Relaxed structures from a DFT study of the etch step (*N)3Si(NH2) + HF(g) + HF(g) → (*N)2SiF(NH2) + *NH + HF(g) (HF breaking the Si-N back bond, with a second HF as the proton's relay) on β-Si3N4(10-10) with 4.5 NH2 and 4.5 NH per nm²

They can include metastable forms, forms that only their symmetry keeps from distorting, and reference structures, such as a clean host or a free molecule. Many lattices were held, and may come from another functional. Learned potentials proposed many of the starting structures, and made any amorphous part.

A slab (2 F, 32 H, 54 N and 36 Si atoms), relaxed in r2SCAN+rVV10 with the first 48 atoms held:
124
Lattice="11.5584 0 0 -1.5723 11.451 0 0 0 25" pbc="T T F"
H 10.957 0.417 6
H 8.768 2.325 6
H 6.58 4.234 6
H 4.391 6.142 6
H 2.203 8.051 6
H 0.014 9.96 6
H 4.838 0.961 7.159
H 2.649 2.869 7.159
H 0.461 4.778 7.159
H 9.831 6.686 7.159
H 7.642 8.595 7.159
H 5.454 10.504 7.159
Si 10.872 0.317 7.477
Si 8.683 2.225 7.477
Si 6.495 4.134 7.477
Si 4.306 6.042 7.477
Si 2.118 7.951 7.477
Si -0.071 9.859 7.477
N 5.232 0.477 7.955
N 9.247 0.663 7.975
N 3.044 2.386 7.955
N 7.058 2.571 7.975
N 0.855 4.294 7.955
N 4.87 4.48 7.975
N 10.225 6.203 7.955
N 2.681 6.388 7.975
N 8.037 8.111 7.955
N 0.493 8.297 7.975
N 5.848 10.02 7.955
N 9.863 10.205 7.975
N 0.355 1.511 8.179
N 9.725 3.42 8.179
N 7.536 5.328 8.179
N 5.348 7.237 8.179
N 3.159 9.145 8.179
N 0.971 11.054 8.179
Si 1.998 1.187 8.629
Si -0.191 3.095 8.629
Si 9.18 5.003 8.629
Si 6.991 6.912 8.629
Si 4.803 8.82 8.629
Si 2.614 10.729 8.629
Si 6.138 1.516 8.997
Si 3.95 3.425 8.997
Si 1.761 5.333 8.997
Si -0.427 7.242 8.997
Si 8.943 9.15 8.997
Si 6.754 11.059 8.997
N 7.245 0.589 9.949
N 5.068 2.505 9.942
N 2.872 4.411 9.949
N 0.686 6.326 9.947
N 10.054 8.234 9.947
N 7.866 10.141 9.943
N 2.105 1.262 10.347
N -0.074 3.173 10.355
N 9.3 5.082 10.357
N 7.119 6.999 10.357
N 4.946 8.932 10.364
N 2.746 10.831 10.353
Si 3.223 0.349 11.308
Si 1.042 2.247 11.307
Si 10.418 4.158 11.312
Si 8.232 6.067 11.312
Si 6.043 7.966 11.31
Si 3.802 9.85 11.273
Si 7.4 0.782 11.651
Si 5.169 2.63 11.673
Si 2.987 4.531 11.683
Si 0.803 6.451 11.68
Si 10.177 8.362 11.678
Si 8.005 10.278 11.662
N 9.003 0.398 12.125
N 6.816 2.309 12.14
N 4.625 4.202 12.155
N 2.435 6.108 12.156
N 0.244 8.022 12.16
N 9.615 9.935 12.158
N 4.186 1.376 12.27
N 1.956 3.308 12.297
N -0.246 5.241 12.298
N 9.109 7.164 12.3
N 2.939 8.828 12.325
N 6.907 9.095 12.308
N 0.754 10.745 12.328
N 0.146 1.209 12.362
N 9.525 3.121 12.379
N 7.338 5.029 12.372
N 5.145 6.933 12.354
N 4.802 10.912 12.37
H 5.517 10.236 12.727
Si 10.09 1.547 12.861
Si 7.9 3.46 12.865
Si 5.707 5.359 12.858
Si 3.515 7.268 12.854
Si 1.323 9.191 12.863
Si -0.852 11.095 12.867
H 2.146 2.979 13.238
H 0.04 4.854 13.188
H 9.417 6.76 13.176
H 7.261 8.672 13.161
H 4.228 11.18 13.224
H 3.938 1.385 13.264
N 10.025 1.239 14.549
N 7.84 3.166 14.556
N 5.663 5.108 14.556
N 3.492 7.044 14.557
N 1.345 8.949 14.559
N -0.837 10.85 14.559
F 3.452 11.086 14.622
H 4.099 0.369 14.843
F 3.244 1.04 14.928
H 2.595 7.336 14.945
H 9.121 1.454 14.96
H 6.921 3.32 14.961
H 4.759 5.327 14.968
H 4.214 7.564 15.046
H 0.449 9.174 14.981
H 2.055 9.547 14.987
H 9.834 11.027 15.013
H -0.087 11.369 15.017
H 10.757 1.666 15.103
H 8.532 3.653 15.114
H 6.387 5.576 15.089

A slab (2 F, 32 H, 54 N and 36 Si atoms), relaxed in r2SCAN+rVV10 with the first 48 atoms held:
124
Lattice="11.5584 0 0 -1.5723 11.451 0 0 0 25" pbc="T T F"
H 10.957 0.417 6
H 8.768 2.325 6
H 6.58 4.234 6
H 4.391 6.142 6
H 2.203 8.051 6
H 0.014 9.96 6
H 4.838 0.961 7.159
H 2.649 2.869 7.159
H 0.461 4.778 7.159
H 9.831 6.686 7.159
H 7.642 8.595 7.159
H 5.454 10.504 7.159
Si 10.872 0.317 7.477
Si 8.683 2.225 7.477
Si 6.495 4.134 7.477
Si 4.306 6.042 7.477
Si 2.118 7.951 7.477
Si -0.071 9.859 7.477
N 5.232 0.477 7.955
N 9.247 0.663 7.975
N 3.044 2.386 7.955
N 7.058 2.571 7.975
N 0.855 4.294 7.955
N 4.87 4.48 7.975
N 10.225 6.203 7.955
N 2.681 6.388 7.975
N 8.037 8.111 7.955
N 0.493 8.297 7.975
N 5.848 10.02 7.955
N 9.863 10.205 7.975
N 0.355 1.511 8.179
N 9.725 3.42 8.179
N 7.536 5.328 8.179
N 5.348 7.237 8.179
N 3.159 9.145 8.179
N 0.971 11.054 8.179
Si 1.998 1.187 8.629
Si -0.191 3.095 8.629
Si 9.18 5.003 8.629
Si 6.991 6.912 8.629
Si 4.803 8.82 8.629
Si 2.614 10.729 8.629
Si 6.138 1.516 8.997
Si 3.95 3.425 8.997
Si 1.761 5.333 8.997
Si -0.427 7.242 8.997
Si 8.943 9.15 8.997
Si 6.754 11.059 8.997
N 7.252 0.602 9.948
N 5.066 2.514 9.947
N 2.875 4.413 9.942
N 0.684 6.317 9.939
N 10.051 8.232 9.948
N 7.873 10.146 9.951
N 2.13 1.276 10.357
N -0.068 3.182 10.352
N 9.288 5.079 10.351
N 7.109 6.993 10.358
N 4.932 8.905 10.358
N 2.745 10.818 10.36
Si 3.259 0.375 11.305
Si 1.058 2.274 11.303
Si 10.419 4.17 11.306
Si 8.235 6.075 11.311
Si 6.05 7.983 11.313
Si 3.873 9.902 11.304
Si 7.382 0.738 11.675
Si 5.19 2.647 11.675
Si 3.003 4.555 11.665
Si 0.809 6.432 11.664
Si 10.162 8.343 11.676
Si 7.993 10.275 11.679
N 2.458 6.136 12.113
N 0.257 8.024 12.109
N 9.015 0.402 12.151
N 6.821 2.309 12.16
N 4.635 4.222 12.155
N 9.631 9.933 12.173
N 4.168 1.421 12.318
N 1.983 3.331 12.275
N -0.228 5.237 12.269
N 9.128 7.146 12.307
N 6.946 9.068 12.304
N 4.766 10.971 12.314
N 0.167 1.23 12.364
N 9.525 3.133 12.365
N 7.336 5.046 12.377
N 5.156 6.959 12.394
N 2.963 8.857 12.357
N 0.785 10.771 12.367
Si 1.331 9.188 12.726
Si -0.853 11.114 12.829
Si 10.093 1.568 12.853
Si 7.903 3.475 12.856
Si 5.712 5.379 12.855
Si 3.519 7.281 12.858
H 4.62 0.909 13.068
H 5.158 10.5 13.121
H 2.13 3.04 13.231
H 9.333 6.785 13.24
H 7.255 8.652 13.175
H -0.294 5.152 13.275
N 1.154 8.949 14.529
N 10.074 1.3 14.559
N 7.893 3.212 14.562
N 5.619 5.204 14.565
N 3.383 7.179 14.571
N -0.817 10.909 14.565
H 0.813 7.956 14.743
H 0.408 9.614 14.845
H 9.171 1.576 14.943
F 9.796 5.78 14.931
H 2.569 6.676 14.918
H 1.3 0.198 15.004
H 6.979 3.218 14.991
H 4.938 4.611 15.011
H -0.782 6.123 15.017
F 0.438 6.508 14.992
H 4.219 6.806 15.007
H 2.035 9.062 15.031
H 9.807 10.984 14.963
H 10.774 1.85 15.05
H 8.502 3.859 15.062
H 6.428 5.374 15.142

A slab (2 F, 32 H, 54 N and 36 Si atoms), relaxed in r2SCAN+rVV10 with the first 48 atoms held:
124
Lattice="11.5584 0 0 -1.5723 11.451 0 0 0 25" pbc="T T F"
H 10.957 0.417 6
H 8.768 2.325 6
H 6.58 4.234 6
H 4.391 6.142 6
H 2.203 8.051 6
H 0.014 9.96 6
H 4.838 0.961 7.159
H 2.649 2.869 7.159
H 0.461 4.778 7.159
H 9.831 6.686 7.159
H 7.642 8.595 7.159
H 5.454 10.504 7.159
Si 10.872 0.317 7.477
Si 8.683 2.225 7.477
Si 6.495 4.134 7.477
Si 4.306 6.042 7.477
Si 2.118 7.951 7.477
Si -0.071 9.859 7.477
N 5.232 0.477 7.955
N 9.247 0.663 7.975
N 3.044 2.386 7.955
N 7.058 2.571 7.975
N 0.855 4.294 7.955
N 4.87 4.48 7.975
N 10.225 6.203 7.955
N 2.681 6.388 7.975
N 8.037 8.111 7.955
N 0.493 8.297 7.975
N 5.848 10.02 7.955
N 9.863 10.205 7.975
N 0.355 1.511 8.179
N 9.725 3.42 8.179
N 7.536 5.328 8.179
N 5.348 7.237 8.179
N 3.159 9.145 8.179
N 0.971 11.054 8.179
Si 1.998 1.187 8.629
Si -0.191 3.095 8.629
Si 9.18 5.003 8.629
Si 6.991 6.912 8.629
Si 4.803 8.82 8.629
Si 2.614 10.729 8.629
Si 6.138 1.516 8.997
Si 3.95 3.425 8.997
Si 1.761 5.333 8.997
Si -0.427 7.242 8.997
Si 8.943 9.15 8.997
Si 6.754 11.059 8.997
N 7.26 0.607 9.948
N 5.064 2.511 9.945
N 2.874 4.412 9.94
N 0.686 6.32 9.94
N 10.058 8.228 9.94
N 7.864 10.143 9.944
N 2.124 1.277 10.36
N -0.062 3.195 10.363
N 9.289 5.086 10.354
N 7.095 6.987 10.356
N 4.928 8.907 10.361
N 2.744 10.819 10.36
Si 3.265 0.378 11.308
Si 1.077 2.296 11.31
Si 10.435 4.2 11.318
Si 8.234 6.083 11.309
Si 6.048 7.989 11.317
Si 3.87 9.906 11.314
Si 7.386 0.748 11.674
Si 5.2 2.662 11.67
Si 3.018 4.569 11.66
Si 0.817 6.467 11.664
Si 10.187 8.352 11.663
Si 7.99 10.275 11.663
N 6.837 2.327 12.139
N 4.654 4.245 12.134
N 2.466 6.15 12.098
N 0.279 8.055 12.13
N 9.642 9.954 12.087
N 9.029 0.41 12.163
N 4.171 1.44 12.302
N 1.995 3.351 12.282
N -0.218 5.269 12.285
N 9.135 7.166 12.27
N 6.952 9.075 12.304
N 4.776 10.984 12.305
N 0.185 1.25 12.397
N 9.541 3.157 12.385
N 7.35 5.061 12.398
N 5.161 6.977 12.414
N 2.982 8.884 12.402
N 0.793 10.789 12.384
Si -0.848 11.108 12.737
Si 10.098 1.589 12.842
Si 3.516 7.29 12.846
Si 7.907 3.484 12.86
Si 5.721 5.392 12.873
Si 1.341 9.203 12.858
H 5.129 10.537 13.143
H 4.515 1.006 13.15
H 2.162 3.056 13.234
H 7.234 8.7 13.203
H -0.418 5.339 13.278
H 9.093 7.112 13.282
N 3.364 6.942 14.532
N -1.087 10.81 14.528
N 10.114 1.365 14.576
N 7.859 3.195 14.564
N 5.673 5.122 14.578
N 1.176 9.104 14.569
H 10.151 9.807 14.686
H 11.286 0.012 14.844
F 9.667 8.315 14.834
H 6.938 3.401 14.946
H 2.422 6.774 14.863
H 0.705 8.277 14.928
H 9.175 1.46 14.959
H 10.667 2.094 15.025
H 4.774 5.393 14.969
F -0.356 6.604 15.032
H 10.479 7.371 14.971
H 8.534 3.744 15.088
H 6.403 5.605 15.091
H 2.014 9.281 15.105
H -0.225 10.904 15.062
H 3.857 7.531 15.192
